First-principles data

Formula; Symmetry; Case; Method; Remark; Result
the reaction Al(CH3CH(CH2)CH3)F2* → AlF2* + CH3CH(CH2)CH3* on Al-terminated Al3Ta(110); -; -; rev-vdW-DF2; an earlier saddle may be higher; "r(Al···C) of the scissile bond in the transition structure 2.95 Å; magnitude of the imaginary frequency at the transition state in the rigid-slab approximation 43 1/cm; q_Bader(ads) at the TS -1.18 e; ZPE(TS) − ZPE(reactant state) -0.01 eV"
reaction MoCp2* → Mo(Cp)* + (Cp)* on Si-terminated Mo3Si(110); -; -; optB88-vdW//rev-vdW-DF2; the same calculation in rev-vdW-DF2 missed its lab check; activation barrier relative to the adsorbed reactant 0.08 eV
gas-phase dissociative ionization e⁻ + RhCp(C2Me2)(CO) → Rh(C2Me2)(CO) + Cp⁺ + 2 e⁻; -; C2Me2: 2-butyne; PBE0-D3(BJ)//ωB97X-D3(BJ); not checked against measurements; thermochemical threshold at 0 K 11.57 eV
InGaZnO4; P2/m; (Vac(Zn)–Si(Ga)) defect complex, row-ordered Ga/Zn, charge state -1, C1 symmetry; RPBE at r2SCAN's lattice; -; mean separation of the defect's silicon atom from 4 neighbouring oxygen atoms 1.667 Å
MoF6 on pristine freestanding graphene; -; molecular adsorbate, areal density 0.77 nm⁻²; r2SCAN+rVV10; -; "shortest adsorbate-surface Mo(ads)···C(surf) contact (non-bonded) 3.94 Å; largest-magnitude change in Mo-F bond length on adsorption (signed) 0.032 Å"
monoclinic (P21/c) ZrO2 with Al on 6.25% of the cation sites and compensating vacancies on 1.56% of the O sites; -; clamped to the polar phase's (001) plane at +3% biaxial strain, in its own lowest orientation, one quasi-random Zr30Al2O63 cell; DFT-LDA; not checked against measurements; "minimum pseudocubic lattice parameter 5.054 Å; intermediate edge length of the pseudocubic cell 5.150 Å; longest pseudocubic axis 5.345 Å"
TiN(100) (clean surface); -; "bis(ethylcyclopentadienyl)ruthenium adsorbed on a full inhibitor layer of thiophene (bound by thiophene → C4H3S* + ½ H2; 3.9 per nm²), less one molecule per cell,, cell footprint 1.78 nm²"; transition-state theory on optB88-vdW//r2SCAN+rVV10; "not checked against measurements; with estimated vibrations"; "Arrhenius desorption activation energy of the intact molecule at 250 °C 1.23 eV; log10 of the rate coefficient for molecular desorption in s⁻¹ at 150 °C 3.6; log10 of the rate coefficient for molecular desorption in s⁻¹ at 250 °C 6.4; log10 of the rate coefficient for molecular desorption in s⁻¹ at 350 °C 8.3"
monoclinic HfO2; -; Cd(Hf), M_tot = 1 μ_B at q = +1, M_tot = 0 μ_B at q = 0; HISS; "the same atoms are lower as another defect; such values missed their lab check"; free-to-bound emission linewidth at 0 K (electron capture in charge state +1) 0.55 eV
gas-phase EI fragmentation pathway HfS2 + e⁻ → HfS + S⁺ + 2e⁻; -; -; CCSD(T)//ωB97X-D3(BJ); not checked against measurements; thermochemical threshold at 0 K 14.66 eV
NH2/NH-terminated β-Si3N4(0001) (6.0 NH2 nm⁻², 6.0 NH nm⁻²); -; "band of the N-H stretch of hydrogen-bonded NH bonded to two Si (the higher in wavenumber of 2 such; one mode per cell) at the reacting site after the step N-H* + Si(nPr)Cl3 → N-Si(nPr)Cl2* + HCl, cell covering 1.5 square nanometres"; r2SCAN+rVV10; "such values missed their lab check in r2SCAN+rVV10; the product may have lower forms"; "harmonic frequency 3309 1/cm; vibrational wavenumber in the harmonic approximation with hydrogen exchanged for deuterium 2418 1/cm"
transition state of the gas-phase silylation Mo(CH2CHCH2)Cp(CO)2 + SiH4 → Mo(CH2CHCH2)(SiH3)(CO)2 + CpH; -; on the singlet surface; ωB97X-D3(BJ); -; "Mo···C separation in the bond undergoing cleavage 2.21 Å; Mayer bond order of the scissile molybdenum–carbon bond 1.46; H···Si separation in the bond undergoing cleavage 2.03 Å; Mayer bond order of the scissile hydrogen–silicon bond 0.24; length of the forming Mo–Si bond 2.58 Å; forming-bond Mo-Si Mayer BO 0.69"
4H-SiC; -; (Vac(C)–O(C)) defect complex, minimum-energy configuration at every charge state; r2SCAN meta-GGA; not checked against measurements; "charge-state +1 relaxation volume, Fermi level pinned to the valence band edge -2.1 Å3; relaxation volume for q = +1, EF at the CBM -1.7 Å3; rate of change of the formation energy with equibiaxial tensile strain in (001), charge +1, Fermi level at the top of the valence band 256 meV/%; strain derivative of the defect formation energy for uniaxial stress along [100] (tensile strain positive), charge state +1, EF at the VBM, minimum over defect orientations -20 meV/%; maximum strain derivative of the defect formation energy over orientations, uniaxial tension along [100], charge state +1, Fermi level at the VBM 164 meV/%"
alpha-quartz SiO2; P3221; vacancy of O next to a vacancy of Si, net spin 0 μB at charge +2 and 1 μB at charge +1, in a metastable form at charge +2; HSE06 hybrid DFT; "a lower electronic state was found; it has rearranged away from the named sites; one charge is never the lowest (negative U); an unsure charge correction; one vibration describes it poorly; from an extrapolated curve; such values missed their lab check"; Huang–Rhys S of the final charge state +2 after a vertical transition at the geometry of charge state +1 83
the reaction Ir(acac)(CO)2(g) + 3 HCOOH(g) → Ir(s) + 10 CO(g) + 13/2 H2(g); -; acac: acetylacetonate; ωB97M(2) with measured sublimation enthalpies; the same calculation in ωB97M-V missed its lab check; ΔH_rxn(298 K) 7.97 eV
amorphous In-Ga-Zn-O (In:Ga:Zn = 2:1:1); -; "O atom (bonded to 3 In; 2.98 Å from the defect) at an O vacancy holding one H (charge +1; as H on metal; the missing O was bonded to 1 In, 1 Ga and 1 Zn; nearest metals Ga at 1.7 Å, Zn at 2.1 Å, In at 2.1 Å, In at 3.6 Å and In at 3.8 Å)"; r2SCAN meta-GGA; "not checked against measurements; a learned potential made the glass; without the cell's charged background, about 0.2 eV higher per unit of positive charge; with the core hole its sign may differ"; "initial-state O 1s core-level binding energy shift relative to the O average in the defect-free film -0.52 eV; initial-state chemical shift of the O 1s XPS binding energy from the same atom's defect-free value 0.31 eV"
sphalerite-type GaN with Mg and Ti occupying 16.7% and 16.7% of the cation sublattice, respectively; -; zero pressure, one Ga32Mg8Ti8N48 SQS; r2SCAN+rVV10; -; "average AIM (Bader) charge of Ga 1.64 e; average AIM (Bader) charge of Ti 2.03 e; average AIM (Bader) charge of Mg 1.69 e; average AIM (Bader) charge of N -1.71 e"
CH3CH2CH2C adsorbate on RuAl(100), Al-terminated; -; -; r2SCAN+rVV10//rev-vdW-DF2; the same calculation in rev-vdW-DF2 missed its lab check; reaction energy of formation from gaseous CH4 and gaseous H2 4.34 eV
silyl-transfer reaction Ir(CH2CHCH2)(CO)3 + Si2H6 → Ir(SiH3)(CO)3 + SiH3CH2CHCH2 in the gas phase; -; -; PW6B95-D3(BJ)//ωB97X-D3(BJ); "not checked against measurements; DFT didn't confirm the whole path; part of the path wasn't followed, so the barrier may be higher"; enthalpy of the singlet transition state for step 2 of 2 relative to the separated reactants at 298 K 63.0 kJ mol⁻¹
Si2N2O; Cmc2_1; Vac(N), M_tot = 0 μ_B at q = +3, M_tot = 1 μ_B at q = +2; HSE06 hybrid DFT; "the same atoms are lower as another defect; one charge is never the lowest (negative U); such values missed their lab check"; "relaxation energy in charge state +3, from the equilibrium geometry of charge state +2 2.08 eV; relaxation energy in charge state +2, from the equilibrium geometry of charge state +3 2.88 eV"
gas-phase dissociation EtSH → CH3CH2S + H; -; parent molecule: ethanethiol; ωB97M-V//ωB97X-D3(BJ); not checked against measurements; bond dissociation energy at 0 K 3.67 eV
bare buckled-dimer Si(100), p(2×2) cell, following bromine adsorption to 13.5 × 10¹⁴ cm⁻²; -; reaction HBr(g) → Br(surface) + 1/2 H2(g), simulation cell with a 1.18 nm² cross-section parallel to the surface; rev-vdW-DF2//r2SCAN+rVV10; "r2SCAN+rVV10 missed its lab check on metals; a rebuilt layer, which a real surface needn't reach"; coverage-averaged reaction energy, 0 → this coverage -1.15 eV
CH4* decomposition into CH3* and H* on rhodium (111) precovered with 6.0 CH3 nm⁻²; -; 1.01 nm² of surface per periodic cell; RPBE//rev-vdW-DF2; the search may have missed a lower arrangement of the layer; "reverse Ea relative to isolated adsorbed products 0.28 eV; energy of the activated complex relative to the reactant in the gas phase 1.10 eV; ΔEa,app (covered − clean), with gas-phase reference states 0.07 eV"
single Bi atom on freestanding pristine monolayer 1H-MoSe2; -; -; HSE06+rVV10 on r2SCAN+rVV10 geometries; the same calculation in r2SCAN+rVV10 missed its lab check; "binding energy at the global-minimum site with respect to the free atom, positive if bound 0.39 eV; relative energy of the permeation transition state (reference: isolated atom) 4.74 eV"
alpha-Al2O3; R-3c; Ni on Al's site, charge -1, 2 unpaired electrons; PBEsol (partly with r2SCAN force constants) + T-matrix; "not checked against measurements; the defect's scattering is probably a little low; a weak resonance can come from the cell's size; leaves out scattering by the defect's spin or reorientation"; frequency of resonant phonon scattering 5.6 THz